DFT results

Task: estimate the derived from Eliashberg theory (on r2SCAN's linear response, with PBEsol's spin-orbit correction) result for TaNbC$_{2}$ [No. 166] (spin-orbit: if heavy).
Answer: thermodynamic critical field at 0 K 149 mT